At the LDA+SOC level, Hf2AlB6 in P6/mmm, #191 shows a volume of 9.1 Å3/atom.

At the r2SCAN level, ZnN6 in C2 (-1.6% biaxial strain in the (001) plane) shows a volume of 13.8 Å3/atom.

According to HISS, GaAl5P5Sb in P3m1, #156 (in the unit cell of GaAl5As5Sb) has a computed Eg (direct) of 0.935 eV.

At the r2SCAN level, In6NP2As3 in P3m1 (-1% biaxial strain in the (0001) plane) shows a (0001) out-of-plane strain of 0.596 %.